Calculations on a Li-on-Ge substitution (Li_Ge) (site 1 of 3) in ordered Sn0.25Ge0.75C (Pm, monoclinic) (1 in 12) with PET-OMAD-S (machine-learned potential) yield a substitution energy of 1.2 eV.
With PET-OMat-S (machine-learned potential), we obtain for a Ga-on-Zn substitution (Ga_Zn) in Na2ZnGeO4 (C2/m, monoclinic) (1 in 4) a substitution energy of 0.2 eV.
With PET-OMAD-S+D3(BJ) (machine-learned potential), we obtain for Cl substituting for S (site 1 of 5) in Cd4Hg2S5Se (Cm) (1 in 15) a substitution energy of -0.1 eV.
With PET-MAD-S 1.6 (machine-learned potential), we obtain for Li substituting for Cu in MoIrCuAl6 (Cm) (1 in 4) a substitution energy of 1.1 eV.
With DFT (PBE), we obtain for a Sb-on-Pt substitution (Sb_Pt) (site 1 of 3) in a sheet of ordered PtS0.25Se1.75 (1 in 8) a substitution energy of 1.0 eV.
With PET-OMat-S (machine-learned potential), we obtain for a Si-on-Sb substitution (Si_Sb) in In3As2Sb (P3m1, trigonal) (1 in 4) a substitution energy of 0.9 eV.
With MACE-MPA-0 (machine-learned potential), we obtain for a Pt-on-Au substitution (Pt_Au) in AuInTe2 (R3m, rhombohedral) (1 in 7) a substitution energy of 0.2 eV.
Calculations on a Hf-on-Ta substitution (Hf_Ta) in Ta2NbAl9 (Fmmm, orthorhombic) (1 in 6) with PET-OMAD-S (machine-learned potential) yield a substitution energy of -0.2 eV.